Computed values

AM05 gives monoclinic Au2Zn2Al (space group P2/c, No. 13) an electronic density of states near the Fermi level (within about 0.4 eV) of 0.282 states/eV per atom.